| Compound | Symmetry | Method | Result |
|---|---|---|---|
| Y-Ir-Ag compound Y5IrAg4 | P4/mmm | DFT (r2SCAN) | bulk elastic modulus 81 GPa |
| barium ruthenium silicide (BaRuSi) | P4/nmm | DFT (r2SCAN) | shear modulus 17.2 GPa; Young's modulus E 42.0 GPa; Poisson ratio 0.22; D_calc 4.95 g/cm³; bulk modulus −V(∂P/∂V) 15.6 GPa; elastic anisotropy (universal index) 12 |
| lead indium tin chloride (PbIn2SnCl6) | R3 | r2SCAN+rVV10 | average Pb Bader charge 1.30 e; average In Bader charge 0.80 e; average Sn Bader charge 1.32 e; average Cl Bader charge -0.70 e |
| Cu2HgSiSe2S2 | C2 | DFT (r2SCAN) | ∂Eg/∂p 39.4 meV/GPa; computed band gap volume deformation potential -2.87 eV; computed hydrostatic deformation potential of the lowest direct gap (dE/d ln V) -2.87 eV; bulk modulus −V(∂P/∂V) 72.8 GPa |